Simulation summary

At the r²SCAN+rVV10 shifted to the HSE06 gap level, Cs5AsSe4Cl2 (Amm2) shows a calculated onset–gap separation (E_onset − E_gap) of 0.47 eV, a photon energy at which the direct absorption coefficient reaches 10 μm⁻¹ of 3.32 eV, a direct optical absorption coefficient α at λ = 589 nm of 0.00 per μm and an ideal PCE at 0.5 μm absorber thickness (direct transitions only) of 6.4 %.

At the r2SCAN level, Pt₃AuO₆ (Cmmm, orthorhombic) shows a ħω_p (intraband, unscreened) of 2.13 eV, a smallest eigenvalue of the unscreened plasma frequency tensor of 1.43 eV, a lowest bulk plasmon energy of 0.76 eV, a transparency window width above the plasmon energy of 0.00 eV, a percentage of solar radiation absorbed by an opaque slab of 64 % and a visible light transmittance of a 10 nm film of 42 %.

At the HSE06 level, Bi₃Mn₂O₇ (P2₁, monoclinic) shows a maximum absolute site-projected moment within Mn spheres of 4.09 Bohr magnetons.

According to r²SCAN+rVV10, RbDy₂CuSe₄ (Cmcm, orthorhombic) has a bulk/shear modulus ratio of 1.79, a longitudinal wave speed c_L of 3.81 km s⁻¹, a v_t of 2.16 km s⁻¹, a v_m of 2.40 km s⁻¹, a Debye temp. of 242 K and a κ_min of 0.52 W m-1 K-1.